DFT results

crystal & symmetry & functional & remark & energy relative to the Imm2 order [meV/atom] \\
\hline
ScInGaN$_3$ (scandium indium gallium nitride) & C2/c & r²SCAN+rVV10+SOC & doubtful: it includes the strain energy of another functional's geometry & -0.735 \\